DFT results

| Compound | Symmetry | Case | Theory | Remark | Result |
|---|---|---|---|---|---|
| lithium palladium hydride LiPdH | P4/mmm | (110) face, 21.4 Å thick layer | r2SCAN+SOC | doubtful: it includes the strain energy of another functional's geometry | γ_surf 0.97 J m⁻² |
| Sn2BiSbSe5 | Cm | neutral Sn-on-Sb antisite, 36-atom cell, from the pure elements | AM05 | doubtful: it includes the strain energy of another functional's geometry | formation energy -0.41 eV |